Calculated properties

Calculations on As_In in CuAu-ordered AlAs₂In (P4̄m2) with r²SCAN+rVV10 with HSE06 band edges (remark: further charges may be stable) yield a number of unpaired electrons per defect of charge +2 of 0.00, a number of unpaired electrons per defect of charge +1 of 1 and a number of unpaired electrons per defect of charge 0 of 0.00.
With r²SCAN+U, we obtain for a random solid solution of CaMoₓFe₁₋ₓO₃ (x = 0.75) (Pnma) (remark: One of its two starts of the spins gave no result, and may have been far lower, so its energies are only upper limits) a formation energy per atom of -2.59 eV atom⁻¹.
With r2SCAN meta-GGA, we obtain for the (301̄) LaS₆Y₃ surface (P2₁/m) (top layer S, then 2 S) a calculated Eg,surf of 0.72 eV.
Calculations on the (Hᵢ–C_O) defect complex in bixbyite indium oxide with r2SCAN meta-GGA (remark: the host may rearrange around C_O–H_i(+5); C_O–H_i(+5) may not be converged; the host may rearrange around C_O–H_i(+3)) yield a (+5/+3) thermodynamic transition level above the valence band edge of 0.90 eV.
Calculations on the (001) BaS₄SiSr surface (P2₁/m) (top layer Ba, then S) with r²SCAN+rVV10 yield a surface formation energy of 0.55 J/m².
With r²SCAN+rVV10, we obtain for the (010) surface of Te2SeO7 (Pmn21) (ending in O over Se, 2 O and O) an out-of-plane displacement of outer oxygen atoms (positive away from the slab centre) of -0.16 angstrom.
Calculations on the (101) Au₂Nb₃ surface (I4/mmm) (top layer a half-occupied layer of Au, then Nb and Au and, on the other side, top layer a half-occupied layer of Au, then Nb and Nb) with r2SCAN meta-GGA yield an average surface energy of 2.18 J/m² and a half the trace of the mean surface stress tensor (tensile positive) of 1.8 N/m.
Calculations on Mg_Li in H₁₃LiMg₄Os₂ (P6₃/mmc) with r²SCAN with HSE06 band edges (remark: further charges may be stable) yield a PL FWHM (300 K, hole capture, initial charge 0) of 0.50 eV.
Calculations on an isolated Si solute atom in Ni₃Rh₃S₈ (R3̄m) with r2SCAN meta-GGA (remark: it replaces Rh) yield a dissolution energy at saturation of 0.10 eV and a ΔV of 0.6 Å³ per solute atom.
Calculations on the (010) BFeMnO₄ surface (Pnma) (top layer a half-occupied layer of BFeMnO4, then BFeMnO4, from the bulk band edges) with HSE06 hybrid DFT yield an EA of 3.59 eV.
Calculations on the (011̄2) Al₃Hf₂Pt surface (R3̄m) (top layer Hf, then PtAl and, on the other side, top layer 2 Al, then Hf) with r2SCAN meta-GGA yield an average surface energy of 2.12 J/m² and a half the trace of the mean surface stress tensor (tensile positive) of 2.3 N/m.
With r²SCAN+rVV10, we obtain for SiP (P-3m1) an electron affinity (EA) of a single layer of 4.17 eV, a single-layer thickness (outermost atoms, center to center) of 4.32 angstrom, a monolayer strain on release from the crystal of -0.2 %, an interlayer d-spacing of the bulk of 7.69 angstrom and a shortest interatomic distance between layers of 3.95 angstrom.
Calculations on Cᵢ in antifluorite beryllium carbide with r²SCAN with HSE06 band edges yield a number of unpaired electrons per defect of charge +2 of 0.00, a number of unpaired electrons per defect of charge +1 of 1, a number of unpaired electrons per defect of charge 0 of 0.00 and a number of unpaired electrons per defect of charge -1 of 1.
Calculations on a random alloy of BP0.762As0.238O4 (I-4) with r2SCAN meta-GGA yield a volume of 10.7 A^3/atom.
With r2SCAN meta-GGA, we obtain for the (001) surface of Sc5Si2Te (I4/mcm) (ending in Te over 2 Sc and, on the other side, ending in 2 Sc over ScSi2) an average surface energy of 0.77 J/m² and a half the trace of the mean surface stress tensor (tensile positive) of 0.7 N/m.
Calculations on the (112) BiGaPt₂Zr₂ surface (I4̄2d) (top layer GaBi, then Pt, from the bulk band edges) with r2SCAN meta-GGA yield a valence band maximum below the vacuum level of 5.08 eV.
With r2SCAN meta-GGA, we obtain for the (101) ErLiO₂ surface (I4₁/amd) (top layer Li, then O) (remark: 4f levels left out) a calculated Eg,surf of 4.55 eV.
With r²SCAN+rVV10, we obtain for the (11-20) surface of CaAgSb (P63mc) (ending in CaAgSb over CaAgSb) a surface formation energy of 0.95 J/m².
Calculations on Znᵢ in zinc antimonate (P4₂/mnm) with r²SCAN with HSE06 band edges (remark: further charges may be stable) yield a (+2/+1) thermodynamic transition level above the valence band edge of 2.67 eV, a (+2/+1) thermodynamic transition level below the conduction band edge of 0.10 eV, a (+1/0) thermodynamic transition level above the valence band edge of 2.74 eV and a (+1/0) thermodynamic transition level below the conduction band edge of 0.02 eV.
Calculations on a self-trapped hole (STH) in bismuth scandate (C2/c) with r2SCAN meta-GGA yield a polaron self-trapping energy of 0.54 eV, a level energy relative to the VBM (E − E_VBM) of 1.54 eV and a distortion energy E_dist of 1.00 eV.
Calculations on V_Ba in AsBaFZn (P4/nmm) (growth conditions giving the lowest defect formation energy) with r²SCAN with HSE06 band edges yield a formation energy with the Fermi level at midgap of 1.62 eV.
With HSE06 hybrid DFT, we obtain for the (111̄) Cd₂SeTe₃Zn₂ surface (C2) (top layer Se, then CdZn, from the bulk band edges) a valence band maximum below the vacuum level of 5.75 eV.
Calculations on the (101̄0) O₆Ti₂W surface (P3̄1m) (top layer TiO₂, then WO₂) with r2SCAN meta-GGA yield an out-of-plane displacement of outer titanium atoms (positive away from the slab centre) of -0.20 angstrom and an out-of-plane displacement of outer oxygen atoms (positive away from the slab centre) of -0.03 angstrom.
With r²SCAN with HSE06 band edges, we obtain for Sm_Ca in Ca₄Nb₂O₉ (P2₁/c) (4e site, x = 0.29, y = 0.5, z = 0.77, in the growth limit that most favours the defect) (remark: further charges may be stable) a formation energy with the Fermi level at midgap of -1.61 eV.
Calculations on the (101) surface of NiRh4Al3 (P4/mmm) (ending in half a plane of Rh over NiAl) with r2SCAN meta-GGA yield a workfunction of 4.54 eV.
With r2SCAN meta-GGA, we obtain for the (001) Ag₃S₄Sb surface (I4̄2m) (top layer a half-occupied layer of Ag, then 2 S) a surface formation energy of 0.25 J/m².
With r2SCAN meta-GGA, we obtain for the (100) perovskite CrO₃Pu surface (top layer 2 O, then Pu, from the bulk band edges) an EA of 3.05 eV.
With r²SCAN with HSE06 band edges, we obtain for Hᵢ in lithium hexafluoroantimonate (R3̄) a ZPL energy for hole capture by the 0 charge state of 5.88 eV, a reorganization energy for hole capture by the q = 0 defect of 2.28 eV, a ⟨ħω⟩ (h⁺ capture, initial q = 0) of 71 meV, a lower bound to the Huang-Rhys S factor for hole capture at a centre in charge state 0 of 31.9, a crossing-point barrier for nonradiative multiphonon hole capture by the center in charge state 0 of 1.43 eV and a luminescence peak if a centre of charge 0 captures a hole radiatively of 3.60 eV.
With HSE06 hybrid DFT, we obtain for a random solid solution of W(S₁₋ₓSeₓ)₂ (x = 0.25) (P6₃/mmc) a calculated band gap Eg of 1.56 eV.
With r²SCAN with HSE06 band edges, we obtain for W_Si in diamond cubic silicon (growth conditions giving the lowest defect formation energy) (remark: further charges may be stable) a formation energy with the Fermi level at midgap of 4.54 eV.
With r2SCAN meta-GGA, we obtain for MgNi2O4 (I41/amd) a magnetization of 0.34 T and a spin polarization P at the Fermi energy of 100 %.
Calculations on the (011̄5) AuO₂Sc surface (R3̄m) (top layer a half-occupied layer of Au, then O) with r2SCAN meta-GGA yield an out-of-plane displacement of outer gold atoms (positive away from the slab centre) of -0.80 angstrom.